Simulation summary

am-Ga2O3, O atom (bonded to 3 Ga; 2.86 Å from the defect) at an O vacancy (charge +2; the missing O was bonded to 3 Ga; nearest metals Ga at 2.4 Å, Ga at 2.5 Å, Ga at 2.7 Å, Ga at 3.1 Å and Ga at 3.7 Å) by LAK on r2SCAN geometries (remark: such values missed their lab check; a learned potential made the glass; includes a lasting rearrangement of the glass) -> C_Q(¹⁷O) 5.94 MHz
atomic oxygen incorporated interstitially just below the (0001)-oriented Ru surface, adsorbate density 10.5 O nm⁻² (6/cell), lowest-energy position of the weakest-bound atom for depths from 2.15 to 4.3 Å, remaining adsorbates on the surface by r2SCAN+rVV10 on rescaled rev-vdW-DF2 geometries (remark: the same calculation in rev-vdW-DF2 missed its lab check on pure metals) -> energy with respect to surface-adsorbed O 3.30 eV